Crystal; Symmetry; Functional; Remark; Result
Mg3ZnS3Te; R3m; PBEsol+U; doubtful; direction-averaged hole mass mh (harmonic mean) 0.508 m0
Be2ZnCdTe4; Pc; r²SCAN; without LO-TO splitting; top zone-centre optical mode 453 1/cm
strontium hexafluorotitanate; R-3; GGA-PBEsol; doubtful; direction-averaged hole mass mh (harmonic mean) 6.215 m0
HfVAl2; P4/mmm; r²SCAN; -; V/N 16.3 Å³ per atom
ZrSn3O8; Pmmm; HSE; -; computed band gap Eg 3.33 eV
Sc4AlGaN2; P-6m2; HSE; -; DOS within ~0.2 eV of EF 0.417 states/eV per atom
LiAgTe; Cmme; MGGAC; -; average electron effective mass 0.63 m0
CdPbAs2; P-4m2; GGA-PBEsol; -; θD from the mean sound velocity 176.4 K
Zn4SSe2Te; Pmm2; DFT-LDA; -; computed Eg (direct) 0.854 eV
Zr4AgSnC2; P-6m2; r2SCAN+D3(BJ)+SOC; -; V/N 17.5 Å³ per atom
KAgZn3S4; Cm; HSE; -; computed band gap Eg 2.21 eV
TlCuHfSe3; Cmcm; optB86b-vdW; doubtful: it includes the strain energy of another functional's geometry; ΔHf -0.86 eV/atom